OH-terminated α-cristobalite SiO2(101) bearing 4.9 single Si–OH groups per square nanometer, C atom (bonded to 3 H and In; one of 3 alike) of intact adsorbed InMe3, at a coverage of 0.61/nm² | r2SCAN ΔSCF on r2SCAN+rVV10 geometries (remark: its lab check passed, but had no case like this) | C 1s core-level binding energy (CLBE, from the surface's pre-adsorption vacuum level, aligned to one measured peak) 288.60 eV
the aqueous cleavage of the Ta-O bond of TaO(OH)2-OTaO(OH)2 (a cluster model of Ta2O5) by H2O2 (keeping its O-O bond), 3 further explicit waters, etchant at 1 mol/L, a path on which the metal first binds the new group | ωB97M-V/C-PCM//B3LYP-D4 (remark: this method missed its lab check; includes the metal's uptake of water; the metal may hold too few waters; forms with a further bridge, which can be much lower, were left out) | Gibbs free energy change at 25 °C from the separated reactants to transition state 4 (in which 2 H transfers occur) -92.0 kJ mol⁻¹ | Gibbs energy of the fourth intermediate relative to the separated reactants (with the bond whole and a new group other than water on the metal, 25 °C) -139.8 kJ/mol | G(TS5, Ta–O cleavage) − G(separated reactants) at 25 °C -84.1 kJ mol⁻¹ | relative Gibbs energy of the post-reaction complex (25 °C, separated reactants as zero) -84.6 kJ mol⁻¹
aqueous conversion of [CeCl(H2O)7]³⁺ (square antiprismatic, singlet) to [CeCl(H2O)8]³⁺ (tricapped trigonal prismatic, singlet), water in the balanced reaction taken as liquid | PBE0-D3(BJ)/SMD//B3LYP-D4 with no outer waters (remark: not checked against measurements) | standard Gibbs free energy change at 25 °C 4.2 kJ mol⁻¹
SiO2 on Si0.75Ge0.25(110) strained to Si, model's 12 Ge atoms bonded to four Si in the Si0.75Ge0.25 in a stack | PBEsol on HSE06 geometries (remark: atoms' shifts narrowly missed their lab check; one small model of the interface) | mean initial-state Ge 2p binding energy shift relative to the average in the Si0.75Ge0.25 interior -0.04 eV | minimum Ge 2p binding-energy shift in the initial-state approximation, referenced to the mean line inside the Si0.75Ge0.25 -0.16 eV | maximum Ge 2p BE shift in the initial-state approximation, referenced to the mean BE inside the Si0.75Ge0.25 0.13 eV
O-precovered Mo(110) (6.8 O per nm²) with adsorbed PF3, surface cell area 1.75 nm² | RPBE//rev-vdW-DF2 (remark: the same calculation in rev-vdW-DF2 missed its lab check on clean surfaces) | adsorption energy ΔE_ads (exothermic negative) -0.76 eV
clean RuAl(110), As atom (in AsH; bonded to H, and to 2 Ru and Al of the surface) of reacted AsH3 (split into AsH (on Al and Ru) and 2 × H (on Ru)), at a coverage of 1.00/nm² | RPBE ΔSCF on r2SCAN+rVV10 geometries (remark: not checked against measurements; other products may be lower) | ΔBE(As 3d5/2) vs. As bonded to 3 H in gas-phase AsH3, after adding the work function Φ of the adsorbate-free surface -3.74 eV
wurtzite GaN doped with 25% Er on the cation sites, zero stress, one Ga36Er12N48 special quasirandom structure (SQS) | PBEsol (remark: not checked against measurements) | unit-cell dimension a 3.332 Å | unit-cell edge c 5.265 Å
W (110), bare, reaction ZrCl4 → ZrCl3* + Cl* at a full inhibitor layer of (dimethylamino)trimethylsilane (bound by SiMe3(NMe2) → SiC5H14N* + ½ H2; 2.0 per nm²), 1.48 nm² supercell | rev-vdW-DF2//r2SCAN+rVV10 (remark: not checked against measurements; a higher saddle may lie on the way; an unconfirmed saddle; the inhibitors move aside, over an unknown barrier) | ΔETS (vs. separated reactants) -1.23 eV | activation energy from the adsorbed state 0.23 eV
gas-phase dissociative ionization e⁻ + Si(OtBu)2 → Si(OtBu) + OtBu⁺ (rearranged) + 2 e⁻ | ωB97M-V//ωB97X-D3(BJ) (remark: not checked against measurements) | thermodynamic threshold (T = 0 K) 10.68 eV
S impurity in a Σ7 [-111](321) symmetric tilt boundary of FCC Cu, 1.05 at/nm² of solute | RPBE (remark: the same calculation in r2SCAN missed its lab check) | solute segregation energy from its most stable site in bulk Cu to the most favourable segregation site (negative for exothermic segregation) -0.91 eV
NH2 on hydroxylated h-La2O3(0001) (10.0 OH/nm²), molecularly adsorbed at 0.83 per nm² | r2SCAN+rVV10 (remark: one of several forms of this termination; the surface is metastable, as it has a lower form) | sum of the net atomic Bader charges over the adsorbate -0.16 e | adsorption-induced vacuum level shift 0.20 eV | absolute Hirshfeld spin moment of the adsorbate 0.77 μ_B
wurtzite BeO (space group P6_3mc, #186), Si_Be, charge state +2, free-carrier scattering neglected, defect concentration 1 × 10²⁰ cm⁻³ | PBEsol (partly with r2SCAN force constants) + T-matrix and Boltzmann transport (remark: the same calculation in r2SCAN missed its lab check on dopants that give free carriers; the defect's scattering is probably a little low; the force constants are rough) | mode-averaged phonon-defect scattering rate at 3 THz with only the interatomic force constants (IFCs) perturbed 0.14 ns⁻¹ | mode-averaged phonon-defect scattering rate at 4 THz with only the interatomic force constants (IFCs) perturbed 0.49 ns⁻¹ | mode-averaged phonon-defect scattering rate at 6 THz with only the interatomic force constants (IFCs) perturbed 2.7 ns⁻¹ | mode-averaged phonon-defect scattering rate at 8 THz with only the interatomic force constants (IFCs) perturbed 9.3 ns⁻¹ | mode-averaged phonon-defect scattering rate at 12 THz with only the interatomic force constants (IFCs) perturbed 50 ns⁻¹ | mode-averaged phonon-defect scattering rate at 16 THz with only the interatomic force constants (IFCs) perturbed 170 ns⁻¹
gaseous RhOI, name: iodooxorhodium | ωB97M-V//ωB97X-D3(BJ) | weight of Rh-centered 4d orbitals in the relaxed anion's excess-electron orbital 47 % | weight of Rh-centered 5s orbitals in the relaxed anion's excess-electron orbital 30 % | weight of O-centered 2p orbitals in the relaxed anion's excess-electron orbital 20 % | root-mean-square (RMS) radius of the orbital occupied by the extra electron in the geometry-optimized anion 1.5 Å
amorphous InGaZnO4 of low density (5.24 g/cm³), Zn atom (bonded to 4 O; 3.16 Å from the defect) at an O vacancy (charge 0; the missing O was bonded to 1 Ga and 2 Zn; nearest metals Ga at 1.4 Å, Zn at 1.6 Å, Zn at 2.4 Å, Zn at 3.2 Å and In at 3.5 Å) | r2SCAN (remark: such values missed their lab check; a learned potential made the glass) | zinc-67 quadrupolar coupling C_Q 38.4 MHz | electric field gradient asymmetry parameter 0.48
the aqueous reaction HCl + Si(OH)2(SiH3)2 → SiCl(OH)2(SiH3) + SiH4, undissociated molecules at 1 mol/L in pure water, no explicit solvent | PBE0-D3(BJ)/SMD//B3LYP-D4 (remark: checked against only a few measurements) | Gibbs free energy change for the reaction at 25 °C -107.9 kJ mol⁻¹
gaseous RuH(CO), name: carbonylhydridoruthenium | PBE0-D3(BJ)//ωB97X-D3(BJ) (remark: not checked against measurements; a ground state's spin is unsure) | EA_adiab 0.87 eV | vertical detachment energy (VDE) of the anion 1.70 eV
a 6-atom Ni cluster on Si(111), with one CH3 on each top Si atom, unreacted with the surface | r2SCAN+rVV10 (remark: this method missed its lab check; may include a change of the surface itself; an atom lies within the surface; a larger cell may hold a lower, longer shape; rests on an intact structure that is metastable against reacting with the surface; the flat form isn't level) | energy of the heaped or upright form less the flat-lying form 0.30 eV
the reaction CH2C(O)NC* → CHC(O)NC* + H* on Ru(10-15) | harmonic transition-state theory on RPBE//rev-vdW-DF2 | 200 °C forward rate constant, log10(k/s⁻¹) 1.7 | 300 °C forward rate constant, log10(k/s⁻¹) 3.6 | 400 °C forward rate constant, log10(k/s⁻¹) 5.0 | log10 of the site-normalized backward rate constant in s⁻¹ at unit coverages, 300 °C 6.6
monoclinic (P21/c) Hf0.25Zr0.75O2 with Ca on 3.12% of the cation sites and compensating vacancies on 1.56% of the O sites, stress-free, one quasi-random Zr24Hf7CaO63 cell | HSE06 (remark: not checked against measurements) | average high-frequency dielectric constant ε∞ 4.39
isolated neutral He–Pt atom pair, lowest-lying state found, measured from the free-atom dissociation limit | scalar-relativistic LDA (remark: not checked against measurements; lacks spin-orbit coupling, which matters here) | interaction energy at a separation of 2 Å 0.021 eV | interaction energy at a separation of 2.2 Å -0.021 eV | interaction energy at a separation of 2.4 Å -0.031 eV | interaction energy at a separation of 2.6 Å -0.029 eV
isolated neutral Sr–Zr atom pair, lowest-lying state found, measured from the free-atom dissociation limit | scalar-relativistic CCSD(T) (remark: not checked against measurements) | interaction energy at a separation of 0.3 Å 9497.0 eV | interaction energy at a separation of 0.6 Å 1266.3 eV | interaction energy at a separation of 0.7 Å 757.5 eV | interaction energy at a separation of 0.8 Å 481.9 eV | interaction energy at a separation of 0.9 Å 314.3 eV | interaction energy at a separation of 1 Å 207.2 eV
gaseous Te(OH)(OiPr), name: hydroxo(isopropoxo)tellurium | binary-encounter-Bethe (BEB) theory on Hartree-Fock orbitals with an ωB97M-V threshold (remark: not checked against measurements) | electron-impact total ionization cross section (TICS) at 70 eV 15.4 Å² | electron-impact total ionization cross section (TICS) at 100 eV 15.1 Å² | electron-impact total ionization cross section (TICS) at 200 eV 12.1 Å² | electron-impact total ionization cross section (TICS) at 500 eV 7.15 Å² | electron-impact total ionization cross section (TICS) at 1000 eV 4.34 Å²
O-vacancy defect near the interface between Al2O3 and Ge(001), 3.4 Å into the amorphous Al2O3 from interface 2, the lower (001) face of Ge against Al2O3, at a site bonded to 3 Al, Fermi level at the VBM of Ge, against O2 molecules | HISS (remark: one site in one model; a nearby site is lower; a lower state of another sort isn't counted; includes a wider rearrangement of the stack; not converged with the cell's size; a lower structure may be missing; not checked against measurements) | formation energy for a defect charge of +2 4.36 eV
a 4-atom Rh cluster on bare α-MoO3(010), unreacted with the surface | HSE06+D3(BJ)//r2SCAN+rVV10 (remark: the same calculation in r2SCAN+rVV10 missed its lab check; an atom lies within the surface; the program warned about an electronic state) | energy of the heaped or upright form less the flat-lying form -0.64 eV
intermediate in the aqueous cleavage of the Si-C bond of Si(OH)3-CH2SiH3 (a cluster model of SiC or SiCO) by water (helped by ethylenediamine), 3 further explicit waters, etchant at 1 mol/L, associative path; at this point: adduct | B3LYP-D4/C-PCM | Si-C bond distance (bond to the leaving group) 1.896 Å
the gas-phase dissociation YH(OEt)2 → YH(OEt) + OEt | PBE0-D3(BJ)//ωB97X-D3(BJ) (remark: not checked against measurements; a structure keeps a stray imaginary mode) | bond strength (BDE, 0 K) 4.66 eV
initially bare Al(111), after adsorbing 29.0 H per nm², removal of one surface atom as AlH3(g), 0.83 nm² cell | r2SCAN+rVV10 (remark: not checked against measurements; a rebuilt layer, which a real surface needn't reach; an upper bound) | lowest removal energy found among the sites, with any ligands supplied by the surface 2.31 eV
an interstitial O2 molecule in amorphous In-Zn oxide (In:Zn = 1:2), charge 0, as a triplet O2 molecule, with O bonded to In at 2.62 Å, and O bonded to no metal | r2SCAN (remark: a learned potential made the glass) | distance between the two bonded oxygen atoms 1.217 Å | harmonic frequency of the defect's highest localized mode with the host clamped 1486 cm^-1 | Bader charge averaged over those O atoms -0.08 e
dissociation of adsorbed OH into H* and O* on Rh(211) at an O precoverage of 7.5 nm⁻², surface cell area 1.07 nm² | harmonic transition-state theory on r2SCAN+rVV10//rev-vdW-DF2 (remark: the same calculation in rev-vdW-DF2 missed its lab check on clean surfaces' barriers; the slab's lower magnetic state isn't used) | 200 °C forward rate constant, log10(k/s⁻¹) 0.7 | 300 °C forward rate constant, log10(k/s⁻¹) 2.9 | 400 °C forward rate constant, log10(k/s⁻¹) 4.4 | log10 of the site-normalized backward rate constant in s⁻¹ at unit coverages, 300 °C 9.9
(0001) face of beta-Si3N4 bearing 6.0 fluorine atoms and 6.0 NH groups per square nanometer, etch step (*N)2(*NH)SiF + HCl(g) → (*N)2SiClF···*NH2 (HCl adding across the Si-N back bond (to *NH)), 1.50 nm² surface cell | HSE06-D3(BJ)//r2SCAN+rVV10 (remark: r2SCAN+rVV10 missed its lab check on barriers) | activation barrier relative to the adsorbed reactants 1.33 eV | transition state energy ETS referenced to the free reactants 1.05 eV | energy barrier for the reverse reaction 0.25 eV | effective activation energy Ea,eff (greatest rise from any state to any later state) 1.33 eV
Nb5B6 (space group Cmmm, #65) | r2SCAN+rVV10//rev-vdW-DF2 (remark: not checked against measurements) | Gibbs free energy of formation at 200 °C (harmonic approximation) -0.846 eV/atom | Gibbs free energy of formation at 300 °C (harmonic approximation) -0.842 eV/atom | Gibbs free energy of formation at 400 °C (harmonic approximation) -0.838 eV/atom
ZrHfO4 (space group P2_1, #4), Ge_Hf, ordered structure, atoms exchanged with the bulk elements | HSE06 (remark: a hybrid suits this metal reservoir poorly; not checked against measurements) | formation energy ΔEf with the Fermi level at the center of the bandgap 6.98 eV | stable charge state q at midgap EF 0.00 e | E_form at the VBM (q = +2) 5.04 eV | E_form at the VBM (q = 0) 6.98 eV | E_form at the VBM (q = -2) 14.75 eV